DFT results

Formula & Symmetry & System & Functional & Remark & Result \\
\hline
BaPt$_3$ & R$\bar{3}$m, No. 166 & - & HSE06 & without LO-TO splitting & highest zone-center phonon 158 cm-1 \\
Ba$_2$MgInZn$_2$Ga$_4$ & C222, No. 21 & - & HSE06 & without LO-TO splitting & highest zone-center phonon 234 cm-1 \\
BaZn$_2$Sn$_3$ & P6/mmm, No. 191 & - & PBEsol & without LO-TO splitting & highest zone-center phonon 175 cm-1 \\
Hf$_2$MoSb & P4/mmm, No. 123 & - & MS1 & - & density of states within about 0.2 eV of the Fermi level 0.637 states/eV per atom; mean Fermi velocity 4.524 10⁵ m/s \\
monoclinic Hg$_2$SSe$_4$TeZn$_4$ & C2, #5 & +1.2% shear, axes [100] and [010] & PBEsol+D3(BJ) & - & calculated smallest direct gap 0.237 eV \\
Ta$_2$TiCo$_9$ & P$\bar{3}$m1, No. 164 & - & r²SCAN & without LO-TO splitting & highest zone-center phonon 302 cm-1 \\
TiNb$_2$Mo$_3$ & Cmm2, No. 35 & under biaxial strain of +2.4% in the (100) plane & vdW-DF2 & - & density of states within about 0.2 eV of the Fermi level 1.180 states/eV per atom; energy relative to the unstrained cell 16.25 meV/atom; mean in-plane stress, positive in tension 6.004 GPa \\
ScTiRh & P4/nmm, No. 129 & - & PBEsol & - & bulk modulus 109 GPa \\
Ba$_2$CaZn$_3$O$_3$S$_3$ & R3, No. 146 & under biaxial strain of -4.5% in the (0001) plane & PBEsol & - & volume 18 Å³/atom \\
LaYTa$_2$O$_8$ & P2, No. 3 & - & LDA & - & hole mass (harmonic mean over directions) 2.046 m_e \\
SiSeS & P2/m, No. 10 & - & LDA & - & highest zone-centre vibration of the computed cell 521.2 cm⁻¹; energy of mixing from SiS2 and SiSe2 in the P-3m1 structure 15.25 meV/atom \\
NaLaTe$_2$ & R$\bar{3}$m, No. 166 & - & r²SCAN & - & formation energy -1.7 eV/atom \\